CaPdAuP2 in I-4m2, No. 119 by HSE => theoretical band-gap energy 0.00 eV
AgCdHgGaTe4 in I-4, No. 82 by AM05 => heat of formation -0.27 eV/atom
ordered W0.5Mo0.5Si0.5Ge1.5 in Cm, No. 8 by GGA-PBEsol => heat of formation -0.22 eV/atom
PbBi2SnO6 in R3, No. 146 by HSE => theoretical direct gap E_g,dir 3.552 eV